First-principles data

formula & case & theory & mean separation of the defect's hydrogen atom from 3 neighbouring molybdenum atoms [Å] & total spin magnetic moment [μ_B] \\
\hline
2H-molybdenum(IV) sulfide & $\mathrm{H_{i}}$–$\mathrm{V_{S}}$ center, 2H stacking, experimental cell dimensions, defect charge +1, trigonal C3v configuration & r2SCAN & 2.047 & 0 \\